DFT results

| Compound | System | Functional | Shortest Sn-Ir distance from the solute [Å] | Shortest Sn-Al distance from the solute [Å] | Bader charge of the Sn solute [e] | Voronoi volume of the Sn solute [Å³] |
|---|---|---|---|---|---|---|
| Sn substituting for Al at the Σ3 (111)[1-10] symmetric tilt grain boundary in IrAl with the CsCl structure | most stable solute configuration, Γ = 1/0.62 atoms/nm² | r²SCAN | 2.79 | 3.18 | 0.89 | 18.2 |